LDA predicts that InCoS2 [R-3m] (on the lattice of AuCoS2) has a Poisson's ratio (Voigt–Reuss–Hill average) of 0.390.